Simulation summary

With transition-state theory on RPBE//r2SCAN+rVV10, we obtain for the reaction PH3(g) → PH2* + H* (dissociative adsorption) at facing atoms of two dimer rows (bare Si and bare Si) on clean Si(001)-(2×1) (periodic surface cell, 2.36 nm²) (remark: r2SCAN+rVV10 missed its lab check on barriers; a state with two lone dangling bonds may have a lower, spin-polarized form) a log10 of the rate constant of crossing the barrier in s⁻¹ (from the adsorbed state, 400 °C) of 10.2, a log10 of the rate constant of crossing the barrier in s⁻¹ (from the adsorbed state, 600 °C) of 10.8, a log10 of the rate constant of crossing the barrier in s⁻¹ (from the adsorbed state, 800 °C) of 11.1 and a log10 of the rate constant of crossing the barrier in s⁻¹ (from the adsorbed state, 1000 °C) of 11.4. With LDA + Landauer transport, we obtain for the C11b MoSi2(110) / 15.5 O atoms per nm² / C11b MoSi2(110) junction (listed from the bottom up, close-packed rows parallel) (remark: the same calculation in r2SCAN missed its lab check on sharp joins of pure metals; an idealized interface; sensitive to the cell, as the crystal has few channels; its magnetic state is unsure; a lower structure may exist) a specific resistance of one spin channel alone (spin up) of 81.8 fΩ m² and a specific resistance of one spin channel alone (spin down) of 81.8 fΩ m².